Computed values

AlO6PbRu (#163) by DFT-r2SCAN → closest Al–O contact distance 1.89 Å, closest Ru–O contact distance 1.94 Å, closest Pb–O contact distance 2.21 Å